Q: What does optB86b-vdW give for LiVIrAl (#216)?
A: The lowest ω_opt(Γ) (< 0 if imaginary) is 209.2 cm^-1.

Task: estimate the PET-MAD-S 1.6 (machine-learned potential) result for AuTaF6 (#132).
Answer: lowest ω_opt(Γ) (< 0 if imaginary) -49.44 cm^-1

Q: What does GGA-PBEsol give for HfTa3SiC2 (#63)?
A: The lowest ω_opt(Γ) (< 0 if imaginary) is 38.28 cm^-1.

Task: estimate the PET-OMat-S (machine-learned potential) result for C3Si7 (#8).
Answer: lowest ω_opt(Γ) (< 0 if imaginary) 148.7 cm^-1

Task: estimate the PET-MAD-S 1.6 (machine-learned potential) result for Zr7C3N4 (#166).
Answer: lowest ω_opt(Γ) (< 0 if imaginary) 75.92 cm^-1

Task: estimate the PET-MAD-S 1.6+D3(BJ) (machine-learned potential) result for TiSn2S4Se2 (#8).
Answer: lowest ω_opt(Γ) (< 0 if imaginary) 29.90 cm^-1

Task: estimate the GGA-PBEsol result for Zr6FeZn5 (#71).
Answer: lowest ω_opt(Γ) (< 0 if imaginary) 47.34 cm^-1

Task: estimate the GFN1-xTB (tight binding) result for TiMo2S8 (#164).
Answer: lowest ω_opt(Γ) (< 0 if imaginary) 52.29 cm^-1

Q: What does PET-OMat-S (machine-learned potential) give for Hf2GaSi2 (#71)?
A: The lowest ω_opt(Γ) (< 0 if imaginary) is 97.20 cm^-1.

Q: What does Stillinger-Weber (force field) give for ordered Cd0.625Hg0.375Se0.75Te0.25 (#160)?
A: The lowest ω_opt(Γ) (< 0 if imaginary) is 19.41 cm^-1.

Task: estimate the GGA-PBEsol result for Co3AuSn6 (#166).
Answer: lowest ω_opt(Γ) (< 0 if imaginary) 60.51 cm^-1

Task: estimate the BLYP result for TiMnRhGe (#216).
Answer: lowest ω_opt(Γ) (< 0 if imaginary) 166.5 cm^-1

Task: estimate the GGA-PBEsol result for Nb2AuAl3 (#166).
Answer: lowest ω_opt(Γ) (< 0 if imaginary) 93.95 cm^-1

Q: What does DFT-LDA give for CaCrIrGe2 (#119)?
A: The lowest ω_opt(Γ) (< 0 if imaginary) is 84.80 cm^-1.

Q: What does SevenNet-l3i5 (machine-learned potential) give for VNiSi (#189) (remark: not the ground state)?
A: The lowest ω_opt(Γ) (< 0 if imaginary) is 138.2 cm^-1.

Q: What does SevenNet-l3i5 (machine-learned potential) give for CoNiCu3 (#44)?
A: The lowest ω_opt(Γ) (< 0 if imaginary) is 91.98 cm^-1.

Task: estimate the PET-OMAD-S (machine-learned potential) result for Ba4Mg3Li (#123).
Answer: lowest ω_opt(Γ) (< 0 if imaginary) 32.35 cm^-1

Q: What does MACE-MPA-0 (machine-learned potential) give for V5Re6Si (Cmmm)?
A: The lowest ω_opt(Γ) (< 0 if imaginary) is 108.6 cm^-1.

Task: estimate the MACE-MPA-0 (machine-learned potential) result for CsInHgSe2 (#67).
Answer: lowest ω_opt(Γ) (< 0 if imaginary) -46.43 cm^-1

Q: What does r2SCAN meta-GGA give for Cs2UO4 (I4/mmm) (+2.25% biaxial strain in the (001) plane)?
A: The lowest ω_opt(Γ) (< 0 if imaginary) is 65.07 cm^-1, the average ε_∞ is 3.765, the mean long-wavelength refractive index is 1.940 and the refractive index difference n_e − n_o is -0.229.

Q: What does MACE-MPA-0 (machine-learned potential) give for Mg3Sn3S2Te4 (#99)?
A: The lowest ω_opt(Γ) (< 0 if imaginary) is -155.9 cm^-1.

Task: estimate the PET-OMat-S (machine-learned potential) result for RuPd8 (#139).
Answer: lowest ω_opt(Γ) (< 0 if imaginary) 109.6 cm^-1

Task: estimate the GGA-PBEsol result for Pb5SO8 (P21/c) (+2% biaxial strain in the (001) plane).
Answer: lowest ω_opt(Γ) (< 0 if imaginary) 23.95 cm^-1

Task: estimate the SevenNet-l3i5 (machine-learned potential) result for PdNiGe2 (#99).
Answer: lowest ω_opt(Γ) (< 0 if imaginary) 80.52 cm^-1

Q: What does MACE-MPA-0 (machine-learned potential) give for Cr13CoIr2 (#123)?
A: The lowest ω_opt(Γ) (< 0 if imaginary) is 78.50 cm^-1.

Task: estimate the PET-OMAD-S (machine-learned potential) result for ordered Hf0.5Zr0.5GeAs (#99).
Answer: lowest ω_opt(Γ) (< 0 if imaginary) 80.47 cm^-1

Task: estimate the MACE-MPA-0 (machine-learned potential) result for ordered Cd0.5Zn0.5Te0.25S0.75 (#8).
Answer: lowest ω_opt(Γ) (< 0 if imaginary) 45.71 cm^-1

Task: estimate the PET-OMat-S (machine-learned potential) result for Lu2Pd5B4 (#69).
Answer: lowest ω_opt(Γ) (< 0 if imaginary) -64.93 cm^-1

Q: What does GGA-PBEsol give for UFe2Si2 (#139) (+2.25% biaxial strain in the (001) plane)?
A: The lowest ω_opt(Γ) (< 0 if imaginary) is 98.70 cm^-1.

Task: estimate the SevenNet-0 (machine-learned potential) result for ScNbO4 (scandium niobate) (#88).
Answer: lowest ω_opt(Γ) (< 0 if imaginary) 68.27 cm^-1

Q: What does SevenNet-l3i5 (machine-learned potential) give for LuHfZr2N4 (#10)?
A: The lowest ω_opt(Γ) (< 0 if imaginary) is 108.6 cm^-1.

Task: estimate the MACE-MPA-0+D3(BJ) (machine-learned potential) result for La2Sn2O5Se2 (I4/mmm).
Answer: lowest ω_opt(Γ) (< 0 if imaginary) 38.14 cm^-1